First-principles data

phosphosilicate glass with one P to eight Si (modelled as Si32P4O74), one Ne atom / r2SCAN on r2SCAN+rVV10 geometries (remark: not checked against measurements; the glass is a bond-switching model; in some cells the top is approximate, as no saddle converged) / barrier to permeation (highest point of the easiest path through the glass, relative to the free gas, median over 5 cells) 0.38 eV / barrier to diffusion (highest point of the easiest path through the glass, relative to the lowest site, median over 5 cells) 0.44 eV
non-crystalline SiOCN with 11 atom % H (represented by Si₄₀O₄₀N₁₈C₁₀H₁₄), one Ne atom, at the bottleneck of one simulation cell, in a ring of 9 Si, 6 N and 3 O atoms, centered 1.61 Å from the nearest atom of the unperturbed glass, shortest contact Ne–H 1.99 Å / PBE0-D3(BJ) on r2SCAN+rVV10 geometries (remark: not checked against measurements; the glass is a bond-switching model) / barrier to permeation (highest point of the easiest path through the glass, relative to the free gas) 0.34 eV / barrier to diffusion (highest point of the easiest path through the glass, relative to the lowest site) 0.44 eV
a-SiO₂ after densification, one NO molecule, single-cell bottleneck in a ring containing 9 silicon and 9 oxygen atoms, center-to-nearest-atom distance 2.04 Å in the pristine glass, closest approach 2.23 Å between N and O / PBE0-D3(BJ) on r2SCAN+rVV10 geometries (remark: not checked against measurements; the glass is a bond-switching model; the search can miss sites where the gas takes an electron or reacts) / barrier to permeation (highest point of the easiest path through the glass, relative to the free gas) 1.72 eV / barrier to diffusion (highest point of the easiest path through the glass, relative to the lowest site) 1.74 eV
BPSG with an atomic ratio B:P:Si = 3:2:14 (modeled as Si₂₈B₆P₄O₇₅), one Ne atom, bottleneck in one cell, ring of 5 Si + 1 B + 1 P + 7 O, center 2.04 Å from the closest atom of the pristine glass, closest contact d(Ne–O) = 2.45 Å / PBE0-D3(BJ) on r2SCAN+rVV10 geometries (remark: not checked against measurements; the glass is a bond-switching model; the top is approximate, as no saddle converged) / barrier to permeation (highest point of the easiest path through the glass, relative to the free gas) 0.38 eV / barrier to diffusion (highest point of the easiest path through the glass, relative to the lowest site) 0.46 eV
a-SiCN:H (21 at.% H, Si₄₆N₃₂C₂₆H₂₈), one H2 molecule, bottleneck of one simulation box, ring composition Si6C3N3, nearest atom of the unperturbed glass 1.46 Å from the center, minimum guest–host separation r(H···H) = 1.81 Å / PBE0-D3(BJ) on r2SCAN+rVV10 geometries (remark: not checked against measurements; the glass is a bond-switching model; for the intact gas, which may also react with the glass) / barrier to permeation (highest point of the easiest path through the glass, relative to the free gas) 1.40 eV / barrier to diffusion (highest point of the easiest path through the glass, relative to the lowest site) 1.54 eV
amorphous Si₄₀C₄₄H₆₀ (SiC:H, [H] = 42 at.%), one HCl molecule, single-cell bottleneck, center-to-nearest-atom distance 1.82 Å in the pristine glass, closest gas–glass approach 1.23 Å between H and H / r2SCAN on r2SCAN+rVV10 geometries (remark: not checked against measurements; the glass is a bond-switching model; for the intact gas, which may also react with the glass; a lower path may be missing) / barrier to permeation (highest point of the easiest path through the glass, relative to the free gas) 1.40 eV / barrier to diffusion (highest point of the easiest path through the glass, relative to the lowest site) 1.44 eV
non-crystalline SiBCN with 8 atom % H (represented by Si₂₈B₂₄N₅₄C₈H₁₀), one HF molecule, at the bottleneck of one simulation cell, centered 2.05 Å from the nearest atom of the unperturbed glass, shortest guest–host contact H···N 2.08 Å / PBE0-D3(BJ) on r2SCAN+rVV10 geometries (remark: not checked against measurements; the glass is a bond-switching model; for the intact gas, which may also react with the glass; the gas reacts beyond the saddle) / barrier to permeation (highest point of the easiest path through the glass, relative to the free gas) 0.01 eV / barrier to diffusion (highest point of the easiest path through the glass, relative to the lowest site) 0.69 eV
SiO₂ glass with six Si atoms per OH group (represented by Si₃₆O₇₅H₆), one triplet O2 molecule, in the ring of 10 Si and 10 O atoms forming one cell's bottleneck, centred 2.28 Å from the nearest atom of the undisturbed network, closest approach 2.58 Å (O to O) / r2SCAN on r2SCAN+rVV10 geometries (remark: not checked against measurements; the glass is a bond-switching model; the search can miss sites where the gas takes an electron or reacts) / barrier to permeation (highest point of the easiest path through the glass, relative to the free gas) 0.44 eV / barrier to diffusion (highest point of the easiest path through the glass, relative to the lowest site) 0.53 eV
H-free amorphous silicon oxycarbide with 9 at.% C (Si₄₂C₁₀O₆₄ model), one HF molecule, at one supercell's bottleneck, ringed by 8 Si, 2 C and 6 O atoms and centred 1.92 Å from the nearest atom of the empty host, with a closest H–O contact of 1.54 Å / rev-vdW-DF2 on r2SCAN+rVV10 geometries (remark: not checked against measurements; the glass is a bond-switching model; for the intact gas, which may also react with the glass) / barrier to permeation (highest point of the easiest path through the glass, relative to the free gas) 1.51 eV / barrier to diffusion (highest point of the easiest path through the glass, relative to the lowest site) 1.98 eV
amorphous organosilicate dielectric (SiCOH) averaging 0.33 methyl groups per silicon atom (simulated as Si₃₀C₁₀O₅₅H₃₀), one HCl molecule, single-cell bottleneck in a ring containing 13 silicon and 13 oxygen atoms, center-to-nearest-atom distance 1.07 Å in the pristine glass, closest approach 1.76 Å between H and O / r2SCAN on r2SCAN+rVV10 geometries (remark: not checked against measurements; the glass is a bond-switching model; one of the path's saddles is unconfirmed, so the barrier may be too low; the top is approximate, as no saddle converged) / barrier to permeation (highest point of the easiest path through the glass, relative to the free gas) 0.47 eV / barrier to diffusion (highest point of the easiest path through the glass, relative to the lowest site) 0.72 eV
amorphous SiOₓ with x = 1.75 (modelled as Si40O70), one Ar atom, at one cell's bottleneck, in a ring of 7 Si and 6 O atoms, centred 2.44 Å from the nearest atom of the undisturbed glass, closest contact Ar to O 2.71 Å / r2SCAN+rVV10 (remark: not checked against measurements; the glass is a bond-switching model) / barrier to permeation (highest point of the easiest path through the glass, relative to the free gas) 0.63 eV / barrier to diffusion (highest point of the easiest path through the glass, relative to the lowest site) 0.89 eV / zero-point correction to the barrier to permeation 0.02 eV
bridged organosilica glass (SiCOH) with 25% CH₂ and 75% O bridges (simulated as Si₃₂C₁₆O₄₈H₃₂), one triplet O2 molecule, in the ring of 7 Si and 7 O atoms forming one cell's bottleneck, centred 2.43 Å from the nearest atom of the undisturbed network, closest approach 2.67 Å (O to O) / r2SCAN+rVV10 (remark: not checked against measurements; the glass is a bond-switching model; the search can miss sites where the gas takes an electron or reacts) / barrier to permeation (highest point of the easiest path through the glass, relative to the free gas) 0.19 eV / barrier to diffusion (highest point of the easiest path through the glass, relative to the lowest site) 0.45 eV / zero-point correction to the barrier to permeation 0.05 eV
amorphous Al2O3, one H2 molecule, at one cell's bottleneck, in a ring of 6 Al and 6 O atoms, centred 1.62 Å from the nearest atom of the undisturbed glass, closest contact H to Al 1.91 Å / PBE0-D3(BJ) on r2SCAN+rVV10 geometries (remark: not checked against measurements; a learned potential made the glass) / barrier to permeation (highest point of the easiest path through the glass, relative to the free gas) 2.51 eV / barrier to diffusion (highest point of the easiest path through the glass, relative to the lowest site) 2.56 eV
non-crystalline Si₃N₄, one Ar atom, single-cell bottleneck in a ring containing 7 silicon and 7 nitrogen atoms, center-to-nearest-atom distance 1.15 Å in the pristine glass, closest approach 2.51 Å between Ar and N / rev-vdW-DF2 on r2SCAN+rVV10 geometries (remark: not checked against measurements; a learned potential made the glass; bonds of the glass change; a lower path may be missing) / barrier to permeation (highest point of the easiest path through the glass, relative to the free gas) 6.97 eV / barrier to diffusion (highest point of the easiest path through the glass, relative to the lowest site) 5.76 eV
OSG (SiCOH) with one methyl group per Si atom (modeled as Si₂₂C₂₂O₃₃H₆₆), one HF molecule, single-cell bottleneck, center-to-nearest-atom distance 1.89 Å in the pristine glass, closest gas–glass approach 2.02 Å between H and H / r2SCAN on r2SCAN+rVV10 geometries (remark: not checked against measurements; the glass is a bond-switching model; a lower path may be missing; the top is approximate, as no saddle converged) / barrier to permeation (highest point of the easiest path through the glass, relative to the free gas) -0.06 eV / barrier to diffusion (highest point of the easiest path through the glass, relative to the lowest site) 0.38 eV
organosilicate glass (SiCOH) with two methyl groups to three Si (modelled as Si27C18O45H54), one H2O molecule, at one cell's bottleneck, centred 2.37 Å from the nearest atom of the undisturbed glass, closest contact H to H 2.08 Å / rev-vdW-DF2 on r2SCAN+rVV10 geometries (remark: not checked against measurements; the glass is a bond-switching model; a lower path may be missing) / barrier to permeation (highest point of the easiest path through the glass, relative to the free gas) -0.15 eV / barrier to diffusion (highest point of the easiest path through the glass, relative to the lowest site) 0.36 eV
hydrogenated amorphous carbon (a-C:H, 36 at.% H, C₉₆H₅₄ cell), one HF molecule, at the bottleneck of one cell, ring of 26 C atoms, centered 1.44 Å from the nearest atom of the unperturbed glass, shortest H–C distance 1.64 Å / PBE0-D3(BJ) on r2SCAN+rVV10 geometries (remark: not checked against measurements; the glass is a bond-switching model) / barrier to permeation (highest point of the easiest path through the glass, relative to the free gas) 0.89 eV / barrier to diffusion (highest point of the easiest path through the glass, relative to the lowest site) 1.29 eV
non-crystalline ZrO₂, one Ar atom, single-cell bottleneck in a ring containing 5 zirconium and 5 oxygen atoms, center-to-nearest-atom distance 1.74 Å in the pristine glass, closest approach 2.36 Å between Ar and O / PBE0-D3(BJ) on r2SCAN+rVV10 geometries (remark: not checked against measurements; a learned potential made the glass; bonds of the glass change; a lower path may be missing) / barrier to permeation (highest point of the easiest path through the glass, relative to the free gas) 5.77 eV / barrier to diffusion (highest point of the easiest path through the glass, relative to the lowest site) 4.49 eV
amorphous Si4O5N2, one Ar atom, at one cell's bottleneck, in a ring of 6 Si, 3 N and 3 O atoms, centred 2.01 Å from the nearest atom of the undisturbed glass, closest contact Ar to O 2.62 Å / PBE0-D3(BJ) on r2SCAN+rVV10 geometries (remark: not checked against measurements; a learned potential made the glass) / barrier to permeation (highest point of the easiest path through the glass, relative to the free gas) 1.75 eV / barrier to diffusion (highest point of the easiest path through the glass, relative to the lowest site) 1.99 eV
hydrogenated amorphous silicon carbonitride (SiCN:H) with 39% H (modelled as Si36N22C28H54), one H2 molecule, at one cell's bottleneck, centred 1.96 Å from the nearest atom of the undisturbed glass, closest contact H to H 1.84 Å / rev-vdW-DF2 on r2SCAN+rVV10 geometries (remark: not checked against measurements; the glass is a bond-switching model) / barrier to permeation (highest point of the easiest path through the glass, relative to the free gas) 0.16 eV / barrier to diffusion (highest point of the easiest path through the glass, relative to the lowest site) 0.29 eV
a-SiN:H ([H] = 20 at.%, cell composition Si₄₄N₆₂H₂₆), one N2 molecule, single-cell bottleneck, ring: 7 Si + 7 N, centre to nearest atom of unperturbed glass: 1.82 Å, shortest contact: N–H 2.21 Å / PBE0-D3(BJ) on r2SCAN+rVV10 geometries (remark: not checked against measurements; the glass is a bond-switching model; for the intact gas, which may also react with the glass) / barrier to permeation (highest point of the easiest path through the glass, relative to the free gas) 2.83 eV / barrier to diffusion (highest point of the easiest path through the glass, relative to the lowest site) 2.46 eV
hydrogenated a-Si containing 10 atomic percent hydrogen (represented by H₁₂Si₁₀₈), one Ne atom, bottleneck of a single cell, Si11 ring, center 1.47 Å from nearest unperturbed host atom, min. contact Ne–H 2.11 Å / r2SCAN+rVV10 (remark: not checked against measurements; a learned potential made the glass; the top is approximate, as no saddle converged) / barrier to permeation (highest point of the easiest path through the glass, relative to the free gas) 1.38 eV / barrier to diffusion (highest point of the easiest path through the glass, relative to the lowest site) 1.30 eV / zero-point correction to the barrier to permeation 0.03 eV
non-crystalline HfO₂, one He atom / r2SCAN on r2SCAN+rVV10 geometries (remark: not checked against measurements; a learned potential made the glass; in some cells the top is approximate, as no saddle converged) / barrier to permeation (highest point of the easiest path through the glass, relative to the free gas, median over 5 cells) 2.01 eV / barrier to diffusion (highest point of the easiest path through the glass, relative to the lowest site, median over 5 cells) 1.59 eV
sp²-bonded amorphous phase of BN, one HF molecule / r2SCAN on r2SCAN+rVV10 geometries (remark: not checked against measurements; the glass is a bond-switching model; for the intact gas, which may also react with the glass; may be too low, as a cell with no path isn't counted; in some cells the gas reacts beyond the saddle) / barrier to permeation (highest point of the easiest path through the glass, relative to the free gas, median over 2 cells) 1.35 eV / barrier to diffusion (highest point of the easiest path through the glass, relative to the lowest site, median over 2 cells) 1.81 eV